We ran PBEsol (partly with r2SCAN force constants) + T-matrix and Boltzmann transport on substitutional In (InGe) in diamond-cubic germanium (q = -1, n_def = 1 × 10²⁰ cm⁻³, no scattering by free carriers) (remark: the same calculation in r2SCAN missed its lab check on dopants that give free carriers; the host's gap nearly or wholly closes in this functional) and found that its phonon thermal conductivity at 300 K with the defect's mass mismatch but unchanged force constants is 45.3 W/mK and its κL (300 K, defect IFC perturbation only) is 40.3 W/mK. We ran PBEsol (partly with r2SCAN force constants) + T-matrix and Boltzmann transport on Ge replacing In (GeIn) in cubic indium oxide (S6 site of the In sublattice, net charge +1, 1x10^20 defects per cm^3, ignoring scattering by free electrons and holes) (remark: the same calculation in r2SCAN missed its lab check on dopants that give free carriers; the defect's scattering is probably a little low) and found that its lattice thermal conductivity (T = 300 K, boundary mean free path Λb = 20 nm) is 3.47 W/mK, its lattice thermal conductivity (T = 300 K, boundary mean free path Λb = 100 nm) is 5.80 W/mK and its lattice thermal conductivity (T = 300 K, boundary mean free path Λb = 1000 nm) is 9.76 W/mK. We ran HSE06 (partly with r2SCAN force constants) + T-matrix and Boltzmann transport on interstitial Fe in cubic BAs [F-43m] (neutral, 2 unpaired electrons, 1e20 defects/cm³) (remark: the same calculation in r2SCAN missed its lab check; leaves out scattering by the defect's spin or reorientation; from a small supercell, whose images affect the defect strongly) and found that its lattice thermal conductivity (T = 300 K, boundary mean free path Λb = 20 nm) is 17.1 W/mK, its lattice thermal conductivity (T = 300 K, boundary mean free path Λb = 100 nm) is 41.2 W/mK and its lattice thermal conductivity (T = 300 K, boundary mean free path Λb = 1000 nm) is 81.1 W/mK. We ran PBEsol (partly with r2SCAN force constants) + T-matrix and Boltzmann transport on As replacing Zn (AsZn) in indium gallium zinc oxide [R3m] (ordered approximant, net defect charge +3 e, 1×10²⁶ defects/m³, e-ph scattering omitted) (remark: the same calculation in r2SCAN missed its lab check on dopants that give free carriers; the defect's scattering is probably a little low; the real, disordered material conducts heat much less well) and found that its phonon thermal conductivity normal to the c-axis at 300 K is 18.1 W/mK and its κL ∥ c at 300 K is 13.7 W/mK. When Cu on C's site in 3C-SiC [F-43m] (charge +3, Cu relaxed off the site, like an interstitial beside a vacancy, no free-carrier scattering, 1e20 defects/cm³) is calculated with r2SCAN + T-matrix and Boltzmann transport (remark: this method missed its lab check on dopants that give free carriers; may not be converged in the phonon mesh), the phonon thermal conductivity at 300 K with the defect's mass mismatch but unchanged force constants is 256 W/mK. We ran r2SCAN + T-matrix and Boltzmann transport on Ta on Ga's site in wurtzite GaN [P63mc] (charge +2, no free-carrier scattering, 1e20 defects/cm³, averaged over directions) (remark: this method missed its lab check on dopants that give free carriers; the defect's scattering is probably a little low) and found that its κL (300 K, defect IFC perturbation only) is 164 W/mK. When Sn replacing P (SnP) in zincblende aluminum phosphide (q = -1, n_def = 1 × 10²⁰ cm⁻³, no scattering by free carriers) is calculated with PBEsol (partly with r2SCAN force constants) + T-matrix and Boltzmann transport (remark: the same calculation in r2SCAN missed its lab check on dopants that give free carriers; the defect's scattering is probably a little low), the lattice thermal conductivity (T = 300 K, boundary mean free path Λb = 20 nm) is 8.93 W/mK, the lattice thermal conductivity (T = 300 K, boundary mean free path Λb = 100 nm) is 16.4 W/mK and the lattice thermal conductivity (T = 300 K, boundary mean free path Λb = 1000 nm) is 25.1 W/mK. When Pt replacing Mg (PtMg) in B1 magnesium oxide (q = +2, n_def = 1 × 10²⁰ cm⁻³, no scattering by free carriers) is calculated with HSE06 (partly with r2SCAN force constants) + T-matrix and Boltzmann transport (remark: the same calculation in r2SCAN missed its lab check on dopants that give free carriers), the phonon thermal conductivity at 300 K with the defect's mass mismatch but unchanged force constants is 42.1 W/mK.